{"compound": "isolated Co adatom on Co(0001) with 0.25 ML of In substituted into the surface layer", "method": "RPBE", "remark": "the same calculation in r2SCAN+rVV10 missed its lab check on metal adatoms; the adatom is metastable, as it's lower once it enters or rearranges the surface; the added element's arrangement is assumed", "adatom adsorption energy, E_ads = E(slab+atom) − E(slab) − E(atom) [eV]": -3.456}
{"compound": "single Cu adatom on the Ta(110) surface whose outermost layer is one-quarter Ge", "method": "r²SCAN+rVV10", "remark": "this method missed its lab check on metal adatoms; a lower site may have been missed; the clean slab's structure differs between functionals; the added element's arrangement is assumed", "adatom adsorption energy, E_ads = E(slab+atom) − E(slab) − E(atom) [eV]": -3.934}
{"compound": "isolated Cu adatom on Cu(100) with 0.25 ML of Mg substituted into the surface layer", "method": "RPBE", "remark": "the same calculation in r2SCAN+rVV10 missed its lab check on metal adatoms; the adatom is metastable, as it's lower once it enters or rearranges the surface; the added element's arrangement is assumed", "adatom adsorption energy, E_ads = E(slab+atom) − E(slab) − E(atom) [eV]": -2.506}
{"compound": "single Fe atom adsorbed on clean TiN(100)", "method": "rev-vdW-DF2", "remark": "the same calculation in r2SCAN+rVV10 missed its lab check on metal adatoms", "adatom adsorption energy, E_ads = E(slab+atom) − E(slab) − E(atom) [eV]": -2.546}
{"compound": "single Au atom adsorbed on clean GaN(101̄0)", "method": "HSE06+D3(BJ)//r²SCAN+rVV10", "remark": "the same calculation in r2SCAN+rVV10 missed its lab check on metal adatoms", "adatom adsorption energy, E_ads = E(slab+atom) − E(slab) − E(atom) [eV]": -1.999}
{"compound": "isolated Ru adatom on Ru(0001) with 0.25 ML of Sn substituted into the surface layer", "method": "RPBE", "remark": "the same calculation in r2SCAN+rVV10 missed its lab check on metal adatoms; functionals disagree on its spin; the added element's arrangement is assumed", "adatom adsorption energy, E_ads = E(slab+atom) − E(slab) − E(atom) [eV]": -4.338}
{"compound": "homoepitaxial Au adatom on Au(111)", "method": "GGA-PBEsol", "remark": "the same calculation in r2SCAN+rVV10 missed its lab check on metal adatoms", "adatom adsorption energy, E_ads = E(slab+atom) − E(slab) − E(atom) [eV]": -2.894}
{"compound": "a single Al adatom on Si(111), with one H on each top Si atom", "method": "rev-vdW-DF2", "remark": "the same calculation in r2SCAN+rVV10 missed its lab check on metal adatoms; the adatom is only metastable, as it can react with the surface", "adatom adsorption energy, E_ads = E(slab+atom) − E(slab) − E(atom) [eV]": -0.911}
{"compound": "single Ru adatom on the W(110) surface whose outermost layer is one-quarter Cu", "method": "GGA-PBEsol", "remark": "the same calculation in r2SCAN+rVV10 missed its lab check on metal adatoms; the added element's arrangement is assumed", "adatom adsorption energy, E_ads = E(slab+atom) − E(slab) − E(atom) [eV]": -7.577}
{"compound": "single Mg atom adsorbed on clean MgO(100)", "method": "rev-vdW-DF2", "remark": "the same calculation in r2SCAN+rVV10 missed its lab check on metal adatoms", "adatom adsorption energy, E_ads = E(slab+atom) − E(slab) − E(atom) [eV]": -0.367}
{"compound": "single Pd atom adsorbed on Pt(110)", "method": "GGA-PBEsol", "remark": "the same calculation in r2SCAN+rVV10 missed its lab check on metal adatoms", "adatom adsorption energy, E_ads = E(slab+atom) − E(slab) − E(atom) [eV]": -4.523}
{"compound": "a single Cu adatom on one layer of pseudomorphic Ru on Ir(111)", "method": "GGA-PBEsol", "remark": "the same calculation in r2SCAN+rVV10 missed its lab check on metal adatoms; the added element's arrangement is assumed", "adatom adsorption energy, E_ads = E(slab+atom) − E(slab) − E(atom) [eV]": -3.729}
{"compound": "single W adatom on monolayer MoTe₂", "method": "rev-vdW-DF2", "remark": "the same calculation in r2SCAN+rVV10 missed its lab check on metal adatoms; the adatom is metastable, as it's lower once it enters or rearranges the surface", "adatom adsorption energy, E_ads = E(slab+atom) − E(slab) − E(atom) [eV]": -1.748}
{"compound": "a single Ni adatom on bare tetragonal W2N(001), of the β-Mo2N type", "method": "rev-vdW-DF2", "remark": "the same calculation in r2SCAN+rVV10 missed its lab check on metal adatoms; the adatom is metastable, as it's lower once it enters or rearranges the surface; the program warned about an electronic state; the surface is metastable, as it has a lower form", "adatom adsorption energy, E_ads = E(slab+atom) − E(slab) − E(atom) [eV]": -4.703}
{"compound": "single Cu atom adsorbed on monolayer 1T-SnS₂", "method": "rev-vdW-DF2", "remark": "the same calculation in r2SCAN+rVV10 missed its lab check on metal adatoms", "adatom adsorption energy, E_ads = E(slab+atom) − E(slab) − E(atom) [eV]": -2.930}
{"compound": "lone copper adatom on bare cubic-phase TaN(100) with a distorted structure", "method": "RPBE", "remark": "the same calculation in r2SCAN+rVV10 missed its lab check on metal adatoms; a soft, vacancy-free slab, unlike the real crystal", "adatom adsorption energy, E_ads = E(slab+atom) − E(slab) − E(atom) [eV]": -1.767}